crystal; space group; theory; remark; result
Ir12FeCo2; I4/m; PET-OMat-S (machine-learned potential); without LO-TO splitting; top zone-centre optical mode 226 cm^-1
SnGeSeTe; R3m; r2SCAN+rVV10; -; "a-axis length 4.189 angstrom; lattice parameter c 43.07 angstrom; ρ 6.057 g cm⁻³; nearest-neighbor distance averaged over all atoms 2.838 angstrom; minimum distance from Te to its nearest neighbors 2.836 angstrom; distance from tellurium to the furthest atom in its first coordination sphere 3.328 angstrom"
Ti3MoC4; R-3m; r2SCAN+SOC; -; atomic volume 10 A^3/atom
Y3MoO6; R-3; r2SCAN meta-GGA; doubtful: a missing or small moment may come from starting with too little spin, or none; enthalpy of formation -3.3 eV/atom
Cu2Al3; I4/mmm; r2SCAN+rVV10; -; D(E) averaged from about 0.2 eV below to about 0.2 eV above E_F 0.328 states/eV per atom
Ru2CoPt4Al; P4/mmm; DFT (PBEsol); "not the ground state; without LO-TO splitting"; top zone-centre optical mode 273 cm^-1
HfSn4Se10; P-3m1; r2SCAN+rVV10; -; "a-axis length 3.812 angstrom; lattice parameter c 31.22 angstrom; ρ 6.099 g cm⁻³; nearest-neighbor distance averaged over all atoms 2.705 angstrom"
PbCd2HgSe4; Ama2; r2SCAN meta-GGA; -; m_e* 0.35 mₑ
LiGe2; R-3m; r2SCAN-L; -; enthalpy of formation -0.1 eV/atom
BeZnSi2P4; Aem2; vdW-DF3-opt1; doubtful: it includes the strain energy of another functional's geometry; energy per atom referenced to the I-4 atomic arrangement 38.30 meV/atom
Mg3Pb3Se5Te; P3m1; PET-OMat-S (machine-learned potential); -; enthalpy of formation -0.8 eV/atom
Nb2Cr4Mo3; P-3m1; SevenNet-0 (machine-learned potential); -; B_0 232 GPa